Calculated properties

At the DFT (r2SCAN) level, rhombohedral Mo3Si5C8 in R3m, No. 160 shows a cell parameter a of 3.101 Å and a c of 65.10 Å.
At the hybrid DFT (HSE06) level, the (110) surface of RhZnSn in F-43m (8.6 Å film) (remark: doubtful: it includes the strain energy of another functional's geometry) shows a surface formation energy of 1.1 J m⁻².
According to MS2, trigonal ZrTa4Nb3N8 in P3m1, No. 156 has a formation energy of -1.2 eV atom⁻¹.
According to DFT (r2SCAN), a monoclinic Cu2ZnSiS3Se(010) slab in Cm, No. 8 (7.4 Å thick layer) has a surface formation energy of 0.6 J m⁻².
According to DFT (r2SCAN), Ti4C2SbP in P-6m2 has a cell parameter a of 3.208 Å and a c of 12.32 Å.
At the DFT (r2SCAN) level, a neutral missing N atom (site 2 of 5) in monoclinic Ga8N7P in Cm, No. 8 (32-atom supercell, elemental reference states) shows an E_form of 3.0 eV.
At the DFT-PBEsol level, orthorhombic Ba2CaNi3Sn3Ge6 in Fmm2, No. 42 shows a formation energy of -0.5 eV atom⁻¹.
At the optB88-vdW level, Rh substituting for Co in MgLa2Co2 in P4/mbm (1 in 12) shows a D(E) averaged from about 0.4 eV below to about 0.4 eV above E_F of 1.261 states/eV per atom, a spin polarization near the Fermi level of -35.40 %, a net μ_spin per cell of 5.212 Bohr magnetons and a largest on-site spin moment of 0.792 Bohr magnetons.
At the hybrid DFT (HSE06) level, a scheelite-type SrZnF4(001) slab (8.7 Å thick layer) shows a surface formation energy of 0.4 J m⁻².
According to HSEsol, a trigonal GaAl2P3(10-10) slab in P31m, No. 157 (5.8 Å thick layer) has a calculated lowest direct band-gap energy E_dir of 2.155 eV.
According to PET-OMat-S (machine-learned potential), monoclinic ordered Cs0.5K0.5ScTe2 in C2/m, No. 12 has a cell volume per atom of 35 Å³ per atom.
At the vdW-DF-cx level, a neutral missing N atom (next to 3 Ga and 1 In) in monoclinic In2Ga3Al2N7 in Cm, No. 8 (42-atom supercell, elemental reference states) (remark: doubtful: it includes the strain energy of another functional's geometry) shows an E_form of 3.3 eV.
At the optPBE-vdW level, the (010) surface of Ti3MoCo2Si3 in Amm2 (16.1 Å film) shows a work function of 4.2 eV.
At the DFT (r2SCAN) level, Mo substituting for Pt in half-Heusler TiPtGe (1 of 8 replaced) shows a calculated largest energy gap near the Fermi level of 0.403 eV and a calculated electronic gap between occupied and empty levels of 0.000 eV.
According to DFT (r2SCAN), a tetragonal BaCaZn(110) slab in P4/nmm, No. 129 (10.9 Å thick layer) has a mean nearest-neighbour distance of 3.151 Å, a film thickness measured between the outermost atomic centers of 9.137 Å and a minimum nearest-neighbour distance of 3.002 Å.
At the hybrid DFT (HSE06) level, tetragonal CaMgF4 in I41md, No. 109 shows a calculated band gap of 8.9 eV.